With r²SCAN, we obtain for Cu substituting for Ni (next to 1 Ge and 11 Ni) in Ni$_8$Ge [I4/mmm] (1/24 substitution) a lattice constant a of 7.416 Å, a lattice constant c of 3.526 Å, a mean distance from the doped site to its 12 nearest neighbours of 2.486 Å and a change in volume per atom of 0.318 %.